AcThB2C2 (C2/m, #12), (100) surface plane / DFT (r2SCAN) / surface energy σ 1.4 J/m2
Zn-doped GaP (10^18.5 cm⁻³) grown at 900 °C with an anion share of 0 / VASP (PBEsol with hybrid band edges) / log10 of the free hole concentration p in cm⁻³ 18.34 / acceptor binding energy 0.0451 eV / log10 of the compensating charge density in cm⁻³ 16.75 / log₁₀ solid solubility (cm⁻³) 18.71 / chemical-potential supersaturation -0.0822 eV
RhGeP (P2_1/c, #14) / DFT (r2SCAN) / mean atomic volume 16 A^3/atom
B20 RuGe (P2_13, #198) / r2SCAN+rVV10 / net spin moment 0.0 μB/atom
Li-doped CuBr (10^15.1 cm⁻³) grown at 200 °C with an anion share of 1 / VASP (PBEsol with hybrid band edges) / log10 of the free hole concentration p in cm⁻³ 15.55 / acceptor binding energy 0.238 eV / log10 of the compensating charge density in cm⁻³ 19.28 / chemical-potential supersaturation -0.645 eV
AcPtP (P6_3/mmc, #194) / DFT (r2SCAN) / mean atomic volume 23 A^3/atom
dibarium diphosphate (C2/c, #15) / DFT (r2SCAN) / mass density 4.42 g/cm3 / decomposition energy (negative if stable) 18 meV/atom / atomisation energy per atom 5.79 eV/atom [experiment: Ba2P2O7 (phase not stated): density 3.9 g/cm³ (listed as specific gravity)]
Li2(OH)I (Pnma, #62) / DFT (r2SCAN) / calculated energy gap 5.0 eV
Cu2O, doped with 10^18 cm⁻³ Ca, grown at 840 °C with anion share 1 / VASP (PBEsol) / log10 of the free hole concentration p in cm⁻³ 20.58
tricopper silicide (Pmmn, #59) / DFT (PBEsol) / net spin moment 0.0 μB/atom
CsLiS (P4/nmm, #129), H_i defect / r2SCAN+rVV10, against HSE06's band edges / interstitial hydrogen donor depth EC − ED 1.23 eV / acceptor level above the VBM 2.23 eV / deepest defect transition level, from the nearer of the VBM and CBM 1.23 eV
NbN-gated GaN with a 14-monolayer nitride barrier (layer sequence 9×Al, 1×In, 4×Al) and In in channel monolayer 5 at strain ε = −1% / our DFT code (LDA) (remark: planes in order from the GaN) / sheet density 19.3 10¹²/cm² / minimum nitride-plane buckling 0.56 Å / 2D electron gas depth 9.70 Å / sub-band separation 0.902 eV
LiCaHf2Sn2 (P-4m2, #115) / DFT (PBE) / formation energy per atom -0.2 eV/atom
γ-germanium monoselenide (P6_3mc, #186) / r2SCAN+rVV10 / mass density 5.31 g/cm3 / decomposition energy (negative if stable) -17 meV/atom / atomisation energy per atom 3.62 eV/atom [experiment: GeSe (Pnma): density 5.6 g/cm³, cohesive energy 642 kJ/mol (heats of formation)]
Sc3Si5 on Si, 2/3 Al in plane 1, doped to 3 × 10²⁰ cm⁻³ / our DFT code (PBE) / separation work 2.62 J/m2 / Fermi level depth in the slab's bands 0.00 eV / log₁₀ ρc (n-type) -8.94 Ω cm² / common logarithm of the p-contact specific contact resistance -9.03 Ω cm²
annealed (750 °C, 0.19 s) Ge stack of 30 nm with Ga at 3.1×10²⁰ per cm³ atop a substrate with As at 3×10¹⁷ per cm³ / VASP (LDA) / surface concentration of electrically active dopant 29.4 10¹⁹ cm⁻³